Relaxed structures from a DFT study of these cases:
- a Ga dangling bond (backed by three N) with added OH near the interface of SiO2 on GaN(1-100)
- a Ga dangling bond (backed by three N) near the interface of SiO2 on GaN(1-100)

They can include metastable forms and reference structures, such as a clean host or a free molecule. Learned potentials proposed many of the starting structures, and made any amorphous part.

A periodic cell (Ga80H4N80O71Si35), relaxed in r2SCAN:
270
Lattice="12.7344 0 0 0 10.3688 0 -0.7418 0.9081 25.2844" pbc="T T T"
N 10.898 4.709 0.408
Ga 10.909 2.736 0.59
N 4.576 4.844 0.627
Ga 10.935 7.941 0.647
Ga 1.395 8.049 0.614
N 10.855 9.896 0.644
N 1.468 10.039 0.6
Ga 1.408 2.801 0.684
N 7.717 4.615 0.694
N 1.399 4.753 0.666
Ga 7.742 8.021 0.687
Ga 4.597 2.888 0.801
Ga 4.553 8.065 0.801
N 4.626 10.019 0.823
Ga 7.736 2.703 0.942
N 7.702 9.991 0.897
Ga 12.523 0.243 1.494
Ga 9.342 5.367 1.54
Ga 12.484 5.429 1.467
N 12.514 2.193 1.57
Ga 6.174 5.43 1.65
Ga 2.971 5.485 1.593
N 9.345 7.315 1.621
N 12.549 7.38 1.587
Ga 9.35 0.216 1.72
Ga 2.991 0.287 1.691
N 2.986 2.237 1.681
N 9.409 2.16 1.722
N 2.924 7.426 1.673
N 6.164 7.374 1.68
Ga 6.152 0.27 1.833
N 6.116 2.21 1.83
N 12.506 4.789 3.345
Ga 12.512 2.827 3.411
N 2.972 4.813 3.432
N 9.349 4.777 3.413
Ga 12.531 8.01 3.422
N 12.529 9.974 3.37
Ga 9.374 2.825 3.517
Ga 2.968 2.858 3.501
N 6.154 4.804 3.49
Ga 2.943 8.028 3.502
Ga 6.16 8.002 3.519
Ga 9.351 7.973 3.46
N 9.35 9.93 3.52
N 2.968 9.985 3.497
Ga 6.151 2.855 3.605
N 6.15 9.95 3.606
Ga 1.352 5.431 4.336
Ga 10.947 5.421 4.342
Ga 7.771 0.229 4.45
Ga 10.962 0.225 4.373
Ga 1.353 0.252 4.366
N 1.357 2.208 4.375
N 7.777 2.188 4.444
N 10.963 2.182 4.406
Ga 4.548 5.445 4.398
Ga 7.77 5.424 4.387
N 1.356 7.382 4.409
N 4.542 7.39 4.421
N 7.764 7.368 4.416
N 10.957 7.37 4.384
Ga 4.542 0.25 4.454
N 4.538 2.204 4.455
Ga 1.361 2.837 6.214
Ga 10.94 2.831 6.232
N 1.362 4.792 6.188
N 4.558 4.796 6.236
N 7.762 4.785 6.228
N 10.937 4.786 6.195
Ga 1.368 8.019 6.246
Ga 10.955 8.008 6.228
N 1.365 9.975 6.206
N 10.945 9.962 6.211
Ga 4.551 2.843 6.271
Ga 7.767 2.831 6.269
Ga 4.545 8.018 6.263
Ga 7.758 8.009 6.254
N 4.544 9.968 6.27
N 7.756 9.961 6.272
N 2.948 2.195 7.143
Ga 2.949 5.433 7.134
Ga 6.165 5.426 7.147
Ga 9.357 5.42 7.15
Ga 12.517 5.427 7.144
N 9.366 7.371 7.15
Ga 12.52 10.606 7.142
N 6.161 2.194 7.162
N 9.357 2.192 7.179
N 12.518 2.192 7.151
N -0.201 7.378 7.198
N 2.95 7.385 7.196
N 6.147 7.377 7.162
Ga 2.945 10.61 7.154
Ga 6.149 10.606 7.159
Ga 9.361 10.604 7.151
Ga -0.229 2.838 8.977
Ga 2.955 2.837 8.965
Ga 6.164 2.837 8.991
Ga 9.343 2.832 9.02
N -0.222 4.793 8.988
N 2.951 4.793 8.968
N 6.169 4.789 8.987
N 9.352 4.781 8.992
Ga 6.141 8.011 9
Ga 9.371 8.013 8.98
N -0.223 9.961 8.966
N 2.948 9.969 8.983
N 6.14 9.962 8.983
N 9.347 9.968 8.98
Ga -0.184 8.013 9.053
Ga 2.946 8.022 9.054
N 7.764 7.352 9.848
N 1.364 2.179 9.858
N 4.56 2.18 9.863
N 7.739 2.205 9.949
N 10.933 2.199 9.941
Ga 4.557 5.437 9.869
Ga 7.768 5.4 9.933
Ga 10.927 5.411 9.949
Ga 1.368 5.455 9.909
N 10.95 7.364 9.948
Ga 1.352 10.581 9.901
Ga 4.546 10.59 9.897
Ga 7.738 10.619 9.871
Ga 10.938 10.607 9.903
N 4.545 7.388 9.97
N 1.395 7.396 10.079
Ga 1.364 2.874 11.637
Ga 7.777 8.025 11.632
Ga 4.554 2.845 11.661
N 1.363 4.833 11.723
N 4.562 4.795 11.67
N 1.344 9.93 11.706
N 4.52 9.953 11.732
N 7.723 9.97 11.668
N 10.942 9.958 11.71
Ga 7.717 2.822 11.813
Ga 10.942 2.841 11.783
N 7.787 4.763 11.793
N 10.908 4.79 11.8
Ga 4.567 8.01 11.836
Ga 10.957 8.012 11.77
Ga 1.413 8.022 12.031
N 2.945 2.231 12.528
N 9.337 2.135 12.649
N -0.16 2.151 12.629
N 6.251 7.32 12.582
N 9.318 7.406 12.64
Ga 2.921 10.64 12.6
Ga 9.331 10.566 12.603
N 6.088 2.122 12.715
Ga -0.217 5.382 12.748
Ga 2.99 5.42 12.651
Ga 6.146 5.362 12.651
Ga -0.203 10.544 12.712
Ga 6.139 10.531 12.658
Ga 9.343 5.426 12.809
N -0.248 7.334 12.916
N 3.102 7.367 13.093
H 9.363 2.418 13.631
Si 2.897 2.881 14.172
O 5.996 4.379 14.178
O 2.945 4.466 14.162
Si 6.361 7.934 14.233
O 6.08 9.508 14.173
O 9.137 9.74 14.191
O 2.312 10.063 14.175
Si 0.032 2.786 14.257
Si 5.758 2.809 14.324
O -0.201 4.367 14.257
Si 9.2 8.145 14.255
O 12.265 9.637 14.267
Si 12.092 8.076 14.521
O 9.454 4.993 14.583
O 4.267 2.313 14.812
O 1.508 2.373 14.815
O 5.196 7.021 14.89
Si 3.639 7.511 14.885
O 7.808 7.559 14.88
O 10.564 7.67 14.955
H 2.805 10.257 14.976
O 11.649 1.951 15.07
O 6.668 2.117 15.43
O 0.152 7.434 15.764
O 3.869 8.902 15.757
O 2.821 6.515 15.854
Si 9.353 4.703 16.164
O 7.896 4.112 16.512
Si 11.378 2.308 16.618
O 10.388 3.553 16.637
Si 7.28 2.67 16.816
O 8.276 1.458 17.122
O 9.588 5.885 17.243
O 0.051 2.736 17.274
O 10.801 1.043 17.44
Si 0.087 7.622 17.383
Si 3.961 9.14 17.365
Si 2.772 6.431 17.488
O 0.405 9.195 17.604
O 2.83 10.273 17.653
O 1.232 6.617 17.945
O 3.646 7.69 18.022
O 6.308 2.9 18.067
O 3.398 5.09 18.133
O 5.327 9.621 18.096
Si 9.372 1.073 18.204
O 11.461 7.318 18.18
Si 1.466 10.006 18.496
Si 10.107 6.549 18.617
Si 0.439 2.525 18.826
O 9.034 10.025 18.825
O 0.863 0.996 19.076
O 8.925 7.513 19.149
O 1.628 3.507 19.167
O 9.395 2.238 19.334
O 4.142 2.791 19.34
Si 3.112 4.026 19.334
Si 5.729 2.561 19.524
O 1.858 9.034 19.698
Si 5.654 9.857 19.692
O 11.936 2.935 19.757
O 6.044 1.036 19.92
O 10.44 5.606 19.92
Si 8.568 8.901 19.87
O 6.964 8.996 20.131
Si 10.584 2.394 20.428
O 4.33 9.556 20.596
O 6.356 3.471 20.715
O 3.204 4.662 20.806
O 3.284 7.223 20.9
Si 2.921 8.776 20.864
O 10.89 0.909 20.959
O 8.172 5.346 21.151
O 5.503 5.892 21.23
O 9.449 9.079 21.232
Si 9.772 5.089 21.315
O 10.085 3.504 21.484
Si 6.691 4.823 21.531
Si 3.901 5.902 21.525
O 12.074 8.986 21.78
Si 10.729 9.909 21.802
O 2.071 9.139 22.176
O 10.359 5.775 22.698
Si 0.587 9.287 22.805
O 3.494 5.802 23.102
O 0.322 10.877 23.118
O 6.693 4.686 23.155
O 10.543 10.427 23.316
O 2.636 0.902 23.842
O 8.22 11.052 23.818
O 8.274 6.603 23.935
O 5.435 11.084 23.882
Si 9.881 6.472 24.093
O 5.635 6.829 24.134
Si 6.901 5.856 24.246
O 0.543 8.426 24.167
Si 9.754 1.042 24.284
Si 1.102 1.296 24.261
O 10.101 2.607 24.36
O 0.791 2.86 24.364
Si 4.043 6.631 24.365
O 10.438 7.934 24.363
Si 6.869 1.18 24.539
Si 4.038 1.312 24.498
O 4.085 2.908 24.541
O 3.478 8.111 24.516
H 7.055 8.735 24.464
O 6.965 2.754 24.659
H 0.689 6.002 24.985

A periodic cell (Ga80H4N80O71Si35, charge +1, net moment 1 μB), relaxed in r2SCAN:
270
Lattice="12.7344 0 0 0 10.3688 0 -0.7418 0.9081 25.2844" pbc="T T T"
N 10.897 4.703 0.42
Ga 10.908 2.73 0.597
N 4.575 4.839 0.626
Ga 1.397 8.039 0.604
N 10.855 9.889 0.649
N 1.466 10.028 0.602
Ga 1.407 2.791 0.686
N 7.716 4.609 0.702
N 1.399 4.744 0.671
Ga 10.936 7.936 0.654
Ga 7.742 8.015 0.697
Ga 4.596 2.881 0.803
Ga 4.554 8.06 0.809
N 4.625 10.013 0.834
Ga 7.735 2.697 0.948
N 7.701 9.983 0.91
Ga 12.523 0.235 1.496
Ga 9.341 5.361 1.547
Ga 12.485 5.421 1.471
N 12.515 2.185 1.578
Ga 2.971 5.477 1.594
N 9.346 7.309 1.632
N 12.553 7.373 1.591
Ga 9.35 0.209 1.727
Ga 2.987 0.279 1.695
N 2.984 2.23 1.688
N 9.409 2.153 1.731
Ga 6.172 5.423 1.653
N 2.923 7.418 1.677
N 6.163 7.367 1.69
Ga 6.151 0.265 1.842
N 6.114 2.204 1.838
Ga 12.513 2.819 3.416
N 2.973 4.806 3.439
N 9.349 4.77 3.424
N 12.507 4.782 3.354
Ga 12.534 8.003 3.425
N 12.53 9.967 3.381
Ga 9.374 2.818 3.524
Ga 2.969 2.85 3.505
N 6.154 4.798 3.498
Ga 2.943 8.021 3.503
Ga 6.161 7.996 3.525
Ga 9.353 7.967 3.467
N 9.353 9.925 3.533
N 2.967 9.978 3.507
Ga 6.151 2.849 3.61
N 6.151 9.944 3.619
Ga 1.353 5.425 4.338
Ga 10.947 5.415 4.345
Ga 1.354 0.245 4.373
Ga 10.965 0.219 4.382
N 1.359 2.201 4.387
N 10.964 2.175 4.418
Ga 4.548 5.439 4.401
Ga 7.77 5.418 4.39
N 1.357 7.376 4.42
N 4.541 7.384 4.432
N 7.765 7.362 4.428
N 10.96 7.364 4.395
Ga 4.541 0.243 4.46
Ga 7.772 0.224 4.458
N 4.538 2.198 4.466
N 7.777 2.182 4.456
Ga 1.363 2.831 6.219
Ga 10.941 2.825 6.238
N 1.365 4.787 6.198
N 4.559 4.792 6.246
N 7.762 4.78 6.239
N 10.937 4.781 6.205
Ga 10.955 8.004 6.232
N 1.369 9.969 6.224
N 10.95 9.957 6.233
Ga 4.553 2.838 6.276
Ga 7.767 2.827 6.274
Ga 1.371 8.013 6.25
Ga 4.547 8.013 6.267
Ga 7.759 8.005 6.259
N 4.546 9.963 6.285
N 7.759 9.957 6.29
Ga 2.951 5.428 7.136
Ga 12.517 5.421 7.143
N 2.95 2.191 7.158
N 6.162 2.191 7.177
N 9.358 2.187 7.192
N 12.521 2.186 7.166
Ga 6.166 5.423 7.151
Ga 9.357 5.417 7.152
N -0.199 7.373 7.21
N 2.953 7.381 7.211
N 6.148 7.374 7.178
N 9.366 7.369 7.166
Ga -0.208 10.601 7.157
Ga 2.949 10.606 7.164
Ga 6.15 10.603 7.167
Ga 9.364 10.601 7.162
Ga -0.227 2.832 8.983
Ga 2.961 2.834 8.97
Ga 6.167 2.837 8.997
Ga 9.342 2.831 9.022
N -0.223 4.788 8.995
N 2.954 4.791 8.979
N 6.17 4.79 9.001
N 9.352 4.781 9.003
Ga 6.147 8.01 9.008
Ga 9.368 8.012 8.989
N -0.209 9.959 9.003
N 2.958 9.965 9.009
N 6.142 9.961 9.003
N 9.352 9.968 9.005
Ga -0.187 8.009 9.052
Ga 2.957 8.018 9.056
N 1.37 2.172 9.876
N 4.563 2.179 9.884
Ga 1.366 5.446 9.902
Ga 4.559 5.436 9.873
Ga 7.77 5.404 9.937
Ga 10.927 5.41 9.949
N 7.764 7.357 9.875
Ga 1.371 10.58 9.921
Ga 4.555 10.591 9.911
Ga 7.738 10.624 9.882
Ga 10.942 10.607 9.917
N 7.74 2.209 9.964
N 10.933 2.196 9.953
N 4.55 7.389 9.994
N 10.951 7.364 9.96
N 1.398 7.393 10.084
Ga 1.367 2.871 11.644
Ga 4.565 2.848 11.673
N 1.355 4.827 11.722
N 4.562 4.8 11.684
Ga 7.774 8.032 11.656
N 10.947 9.948 11.749
N 7.715 9.978 11.687
Ga 7.716 2.839 11.818
Ga 10.933 2.853 11.779
N 7.788 4.78 11.807
N 10.904 4.799 11.808
Ga 4.584 8.005 11.85
Ga 10.947 7.997 11.776
N 1.38 9.922 11.774
N 4.53 9.952 11.774
Ga 1.397 7.988 11.995
N -0.166 2.146 12.625
N 2.95 2.213 12.55
Ga 2.979 5.401 12.637
N 6.25 7.336 12.636
Ga 2.952 10.64 12.598
Ga 9.317 10.592 12.601
N 6.09 2.147 12.738
N 9.337 2.153 12.654
Ga 6.153 5.377 12.658
N 9.321 7.428 12.669
Ga -0.221 10.552 12.695
Ga 6.155 10.556 12.698
Ga -0.224 5.367 12.754
Ga 9.342 5.444 12.821
N -0.242 7.324 12.915
N 3.1 7.359 13.105
H 9.364 2.424 13.64
Si 2.897 2.872 14.194
O 5.981 4.425 14.197
O 2.88 4.455 14.152
O 6.077 9.543 14.217
O 9.149 9.796 14.202
Si 0.014 2.769 14.254
Si 5.764 2.851 14.345
O -0.204 4.349 14.265
Si 6.379 7.973 14.281
Si 9.223 8.2 14.27
O -0.069 9.603 14.29
Si 12.185 8.071 14.524
O 2.632 10.437 14.479
O 9.497 5.066 14.597
H 1.741 10.075 14.708
O 1.494 2.328 14.802
O 4.278 2.369 14.843
Si 3.624 7.427 14.857
O 7.838 7.614 14.912
O 10.632 7.823 14.945
O 5.211 7.093 14.986
O 11.648 1.907 15.061
O 6.684 2.155 15.436
O 3.654 8.915 15.625
O 2.837 6.432 15.838
O 0.181 7.367 15.768
Si 9.379 4.724 16.167
O 7.915 4.146 16.493
Si 11.371 2.291 16.61
O 10.399 3.547 16.598
Si 7.29 2.712 16.825
O 8.269 1.49 17.135
O 0.05 2.712 17.255
O 9.634 5.889 17.252
Si 3.898 9.204 17.271
O 10.789 1.032 17.428
Si 0.103 7.595 17.392
Si 2.797 6.418 17.477
O 0.398 9.183 17.548
O 2.771 10.313 17.592
O 3.665 7.728 17.896
O 1.267 6.615 17.953
O 5.283 9.678 17.97
O 6.316 2.974 18.067
Si 9.365 1.08 18.208
O 3.44 5.112 18.16
O 11.492 7.302 18.205
Si 1.433 10.003 18.47
Si 10.128 6.544 18.641
Si 0.441 2.52 18.813
O 9.029 10.022 18.799
O 0.83 0.979 19.074
O 1.652 3.488 19.108
O 8.944 7.512 19.149
O 9.409 2.243 19.334
Si 3.12 4.029 19.342
O 4.158 2.803 19.357
Si 5.747 2.574 19.517
O 1.858 8.999 19.632
Si 5.636 9.867 19.585
O 11.947 2.946 19.745
O 6.065 1.031 19.829
Si 8.553 8.903 19.845
O 10.45 5.6 19.939
O 6.932 8.98 20.02
Si 10.6 2.394 20.43
O 4.307 9.578 20.485
O 6.38 3.436 20.736
O 3.163 4.671 20.811
Si 2.92 8.775 20.813
O 10.906 0.905 20.944
O 3.325 7.232 20.861
O 8.178 5.33 21.158
O 5.498 5.85 21.223
O 9.414 9.107 21.218
Si 9.777 5.079 21.332
O 10.103 3.496 21.493
Si 6.699 4.8 21.543
Si 3.898 5.901 21.518
O 12.057 8.98 21.773
Si 10.715 9.911 21.794
O 2.059 9.141 22.117
O 10.361 5.767 22.712
Si 0.585 9.284 22.785
O 3.483 5.824 23.091
O 0.323 10.872 23.109
O 6.7 4.678 23.166
O 10.536 10.432 23.306
O 2.636 0.881 23.848
O 8.216 11.043 23.829
O 8.276 6.601 23.945
O 5.433 11.072 23.893
Si 9.883 6.467 24.105
O 5.636 6.821 24.133
O 0.562 8.425 24.15
Si 9.75 1.037 24.288
Si 1.101 1.284 24.261
Si 6.903 5.852 24.253
O 10.096 2.602 24.368
O 0.793 2.848 24.368
Si 4.042 6.634 24.364
O 10.444 7.929 24.37
Si 6.866 1.171 24.55
Si 4.035 1.301 24.505
O 4.077 2.897 24.545
O 3.483 8.115 24.519
H 7.053 8.725 24.474
O 6.958 2.745 24.668
H 0.688 5.991 24.989

A periodic cell (Ga80H4N80O71Si35), relaxed in r2SCAN:
270
Lattice="12.7344 0 0 0 10.3688 0 -0.7418 0.9081 25.2844" pbc="T T T"
N 10.886 4.686 0.433
N 4.551 4.827 0.546
Ga 10.893 2.715 0.607
Ga 1.376 8.025 0.635
N 1.45 10.013 0.605
Ga 1.387 2.773 0.683
N 7.709 4.597 0.685
N 1.372 4.726 0.661
Ga 10.918 7.929 0.675
Ga 7.729 8.007 0.687
N 10.831 9.884 0.69
Ga 4.577 2.869 0.775
Ga 4.538 8.043 0.789
N 4.61 9.998 0.821
Ga 7.72 2.688 0.94
N 7.69 9.981 0.903
Ga 12.508 0.221 1.513
Ga 12.467 5.404 1.483
N 12.5 2.168 1.579
Ga 9.323 5.347 1.552
Ga 6.146 5.408 1.614
Ga 2.958 5.455 1.562
N 9.324 7.295 1.629
N 12.534 7.357 1.603
Ga 9.326 0.201 1.748
Ga 2.976 0.264 1.692
N 9.388 2.142 1.731
N 2.97 2.216 1.673
N 2.916 7.396 1.665
N 6.146 7.352 1.667
Ga 6.132 0.252 1.833
N 6.093 2.193 1.816
Ga 12.486 2.798 3.421
N 2.946 4.785 3.411
N 9.319 4.75 3.419
N 12.475 4.758 3.353
Ga 12.502 7.983 3.433
N 12.502 9.946 3.383
Ga 2.942 2.83 3.496
Ga 9.345 2.8 3.529
N 6.12 4.779 3.464
Ga 9.321 7.946 3.468
Ga 2.918 7.994 3.496
Ga 6.133 7.972 3.511
N 9.321 9.904 3.54
N 2.938 9.953 3.495
Ga 6.12 2.829 3.596
N 6.12 9.923 3.603
Ga 1.325 5.397 4.331
Ga 1.326 0.22 4.373
Ga 10.936 0.196 4.389
N 1.333 2.176 4.378
N 7.742 2.16 4.444
N 10.935 2.152 4.415
Ga 4.519 5.413 4.387
Ga 7.733 5.394 4.383
Ga 10.914 5.391 4.351
N 1.328 7.348 4.402
N 7.733 7.337 4.411
N 10.927 7.34 4.386
N 4.515 7.357 4.41
Ga 4.511 0.217 4.455
Ga 7.736 0.2 4.458
N 4.51 2.172 4.45
Ga 1.323 2.798 6.219
Ga 10.903 2.795 6.244
N 7.721 4.749 6.223
N 10.892 4.748 6.199
N 1.316 4.752 6.183
N 4.518 4.757 6.226
Ga 1.319 7.978 6.237
Ga 10.909 7.972 6.229
N 1.323 9.935 6.212
N 10.914 9.927 6.226
Ga 4.514 2.804 6.27
Ga 7.727 2.797 6.272
Ga 4.507 7.976 6.255
Ga 7.721 7.972 6.251
N 4.502 9.928 6.27
N 7.718 9.925 6.276
N 2.909 2.151 7.144
Ga 2.905 5.388 7.124
Ga 6.124 5.386 7.147
Ga 12.469 5.384 7.147
N 6.111 7.334 7.141
N 9.327 7.334 7.149
N 6.12 2.154 7.162
N 9.319 2.156 7.185
N 12.483 2.151 7.167
Ga 9.312 5.383 7.16
N 2.897 7.338 7.162
N 12.483 7.336 7.196
Ga 2.902 10.566 7.157
Ga 6.107 10.565 7.16
Ga 9.323 10.569 7.155
Ga 12.487 10.565 7.164
Ga 2.912 2.784 8.969
Ga 6.121 2.795 8.995
Ga 9.295 2.795 9.029
Ga 12.459 2.788 8.996
N 2.891 4.736 8.954
N 6.124 4.743 8.985
N 9.299 4.741 9.004
N 12.444 4.741 8.993
Ga -0.264 7.961 9.049
Ga 2.878 7.964 9.011
Ga 6.104 7.952 8.987
Ga 9.315 7.973 8.988
N -0.259 9.915 9.001
N 2.889 9.914 8.989
N 6.093 9.911 8.978
N 9.312 9.931 8.979
N 7.729 7.324 9.841
N 1.326 2.115 9.88
N 4.513 2.117 9.865
N 7.694 2.161 9.948
Ga 1.306 5.382 9.897
Ga 4.505 5.382 9.858
N 4.469 7.328 9.864
Ga 1.32 10.525 9.936
Ga 4.497 10.532 9.883
Ga 7.694 10.571 9.859
Ga 10.888 10.565 9.915
N 10.887 2.158 9.965
Ga 7.712 5.382 9.955
Ga 10.863 5.365 9.975
N 1.311 7.333 10.034
N 10.884 7.319 9.978
N 4.487 4.697 11.646
N 7.674 9.928 11.647
Ga 1.324 2.78 11.664
Ga 4.517 2.772 11.667
N 1.277 4.734 11.709
Ga 4.562 7.918 11.727
Ga 7.634 7.962 11.684
N 4.48 9.884 11.726
N 10.883 9.9 11.723
Ga 7.672 2.811 11.805
Ga 10.886 2.813 11.807
N 7.737 4.731 11.808
N 10.832 4.761 11.848
Ga 10.837 7.949 11.811
N 1.32 9.861 11.8
Ga 1.289 7.913 11.935
N 6.116 7.234 12.426
N 2.914 2.086 12.593
N 9.285 2.106 12.649
Ga 2.92 5.296 12.583
Ga 6.074 5.396 12.646
Ga 2.921 10.495 12.627
Ga 6.111 10.534 12.593
Ga 9.253 10.544 12.577
N -0.209 2.088 12.652
N 6.054 2.127 12.714
N 9.195 7.401 12.718
Ga -0.298 10.495 12.707
Ga -0.28 5.317 12.775
N 2.954 7.241 12.824
Ga 9.242 5.424 12.858
N -0.336 7.278 12.945
H 9.291 2.353 13.642
Si 2.891 2.814 14.21
O 2.846 4.4 14.151
O 5.882 4.409 14.18
O 9.131 9.798 14.199
Si 0.027 2.703 14.281
Si 5.756 2.826 14.333
O -0.189 4.287 14.28
Si 9.079 8.201 14.312
O -0.319 9.6 14.291
O 6.106 9.902 14.252
O 2.925 9.335 14.403
Si 3.375 7.671 14.464
Si 12.037 8.065 14.553
O 9.294 5.117 14.669
O 1.508 2.223 14.831
O 4.941 7.57 14.772
O 4.277 2.297 14.857
O 10.491 7.752 14.977
O 11.666 1.878 15.119
O 7.669 7.813 15.053
Si 6.208 8.566 15.095
H 2.942 9.791 15.277
O 6.758 2.243 15.431
O 2.706 6.806 15.65
O 0.086 7.472 15.828
Si 9.295 4.771 16.24
O 10.258 3.507 16.518
Si 11.328 2.344 16.625
O 5.847 9.026 16.611
O 7.849 4.226 16.734
Si 7.29 2.724 16.875
O 3.232 9.886 17.141
O 8.313 1.537 17.215
O -0.08 2.983 17.282
O 9.73 5.914 17.313
Si 2.904 6.464 17.254
Si 0.223 7.693 17.432
O 10.828 1.046 17.459
Si 4.577 8.998 17.58
O 0.708 9.22 17.689
O 3.425 5.004 17.751
O 4.029 7.495 17.787
O 1.435 6.713 17.905
O 6.239 2.764 18.078
Si 1.963 10.086 18.208
Si 9.426 1.143 18.278
O 1.504 1.24 18.338
O 11.592 7.439 18.256
Si 0.653 2.571 18.656
Si 10.213 6.665 18.661
O 5.122 9.631 18.915
O 9.021 10.16 19.008
O 1.65 3.72 19.119
Si 3.183 4.152 19.137
O 8.993 7.627 19.156
O 9.63 2.353 19.344
O 4.116 2.844 19.345
Si 5.707 2.624 19.582
O 2.466 9.598 19.645
O -0.445 2.472 19.819
O 10.574 5.738 19.964
Si 8.632 8.959 20.003
O 6.103 1.217 20.265
Si 5.75 10.017 20.324
Si 10.819 2.345 20.454
O 3.416 4.999 20.475
O 7.093 9.124 20.508
O 6.348 3.687 20.61
O 3.562 7.507 20.735
Si 3.136 9.027 20.993
O 10.816 0.882 21.095
O 8.343 5.277 21.181
O 5.716 6.113 21.212
Si 9.955 5.109 21.334
O 9.535 8.989 21.344
O 10.467 3.573 21.436
Si 4.091 6.141 21.357
O 4.528 9.794 21.382
Si 6.8 4.933 21.507
O 12.083 8.936 21.82
Si 10.759 9.87 21.912
O 2.007 9.05 22.111
O 10.456 5.774 22.755
Si 0.59 9.239 22.832
O 3.579 5.944 22.905
O 6.71 4.708 23.118
O 0.331 10.836 23.116
O 10.581 10.369 23.432
O 8.227 11.041 23.828
O 2.63 11.224 23.837
O 8.301 6.581 23.929
O 5.441 11.071 23.896
Si 9.904 6.455 24.125
O 5.658 6.836 24.142
Si 6.916 5.851 24.241
O 0.57 8.386 24.193
Si 9.753 1.021 24.328
Si 1.096 1.262 24.267
Si 4.054 6.647 24.283
O 10.098 2.587 24.373
O 0.787 2.826 24.363
O 10.453 7.917 24.403
Si 6.871 1.174 24.547
Si 4.03 1.283 24.492
O 4.058 2.88 24.521
O 3.487 8.121 24.482
H 7.074 8.732 24.463
O 6.962 2.751 24.648
H 0.647 5.978 24.981
